DFT results

the Y vacancy on Al/Y-terminated D019 Al3Y(10-10), ideal cut, lowest-energy termination
functional: r²SCAN + transition-state theory with r²SCAN vibrations
remark: this method missed its lab check on pure metals' adatoms; a lower path may exist
log₁₀(D∥ / cm² s⁻¹) of the defect at 300 °C, parallel to [001]: -21.9
log10 of the surface diffusion coefficient for mass transport times layer thickness, δD_s in cm³/s, at 100 °C along [001] for the stoichiometric crystal: -50.2
log10 of the surface diffusion coefficient for mass transport times layer thickness, δD_s in cm³/s, at 300 °C along [001] for the stoichiometric crystal: -35.3
log10 of the surface diffusion coefficient for mass transport times layer thickness, δD_s in cm³/s, at 400 °C along [001] for the stoichiometric crystal: -31.2